First-principles data

NbNaSe₃ in R3c, rhombohedral
functional: GGA-PBEsol
remark: doubtful
mean electronic relative permittivity: 20.82
long-wavelength refractive index (mean over directions): 4.563

Ti₃NbO₈ in P2/m, monoclinic
functional: MACE-MPA-0 (machine-learned potential)
volume: 11.1 Å³/atom